formula, symmetry, system, functional, remark, result
Si-I, -, "substitutional Ta (Ta_Si), charge 0, spin 1/2, about D2d symmetry, nucleus: Ta with 4 Si at 2.51 Å, part of the defect and with the most spin", DD-PBE0 on HSE06 geometries, -, spin-up minus spin-down electron count in the atom's Voronoi cell 0.645 electrons
4H-CSi, -, "complex formed by a N atom occupying a C lattice site and an As atom occupying a Si lattice site (N_C–As_Si), 4H polytype, charge +1, spin 1/2, on the hexagonal site of C and the quasi-cubic site of Si, about Cs symmetry, nucleus: C with 4 Si at 1.88 to 1.89 Å, 4.69 Å from the atom with the most spin", r2SCAN on HSE06 geometries, -, spin-up minus spin-down electron count in the atom's Voronoi cell 0.017 electrons
alpha-quartz SiO2, P3221, "interstitial N, charge -2, spin 1/2, about C1 symmetry, nucleus: Si with 4 O at 1.58 to 1.63 Å, 4.13 Å from the atom with the most spin", r2SCAN on HSE06 geometries, this charge is never the stable one, spin-up minus spin-down electron count in the atom's Voronoi cell 0.000 electrons
β-N₄Si₃, -, "Ta atom occupying a Si lattice site (Ta_Si), charge 0, spin 1/2, about Cs symmetry, nucleus: Si with 4 N at 1.70 to 1.73 Å, 3.2 Å from the atom with the most spin", r2SCAN on HSE06 geometries, -, spin-up minus spin-down electron count in the atom's Voronoi cell 0.007 electrons
zinc-blende SiGe, F-43m, "Cu on Si's site, an ordered alloy, charge 0, spin 1/2, about Cs symmetry, nucleus: Ge with 1 Cu at 2.33 Å and 3 Si at 2.38 to 2.41 Å, 3.85 Å from the atom with the most spin", HSE06 hybrid DFT, not the lowest state that a search found; not HSE06's ground state; probably depends on the cell's size; a mean over unlike nuclei or directions; sensitive to the k-mesh, spin-up minus spin-down electron count in the atom's Voronoi cell 0.087 electrons; s contribution to the site's PAW-sphere spin magnetisation 0.009 electrons; integrated p spin density inside the atomic PAW sphere 0.047 electrons; atomic d spin population ρ_d (PAW sphere) 0.002 electrons
sinoite (N₂OSi₂), -, "complex formed by a missing N atom and a F atom occupying an O lattice site (V_N–F_O), charge -1, spin 1/2, about C1 symmetry, nucleus: Si with 1 O at 1.66 Å, 2 N at 1.78 to 1.81 Å and 1 Si at 2.52 Å, 3.01 Å from the atom with the most spin", HSE06 hybrid DFT, -, spin-up minus spin-down electron count in the atom's Voronoi cell 0.130 electrons; s contribution to the site's PAW-sphere spin magnetisation -0.002 electrons; integrated p spin density inside the atomic PAW sphere 0.017 electrons; atomic d spin population ρ_d (PAW sphere) 0.019 electrons
rutile SnO2, P42/mnm, "Fe on Sn's site, charge 0, spin 2, about D2h symmetry, nucleus: Sn with 6 O at 2.05 to 2.12 Å, 3.7 Å from the atom with the most spin, mean of 4 alike", DD-PBE0 on HSE06 geometries, -, spin-up minus spin-down electron count in the atom's Voronoi cell 0.003 electrons
monoclinic HfO₂, P2₁/c, "complex formed by a N atom occupying an O lattice site and an Al atom occupying a Hf lattice site (N_O–Al_Hf), charge -1, spin 1/2, on the O site with 3 Hf at a mean 2.08 Å, about C1 symmetry, nucleus: Hf with 6 O at 2.04 to 2.27 Å and 1 N at 2.20 Å, 2.2 Å from the atom with the most spin", r2SCAN on HSE06 geometries, this charge is never the stable one, spin-up minus spin-down electron count in the atom's Voronoi cell -0.007 electrons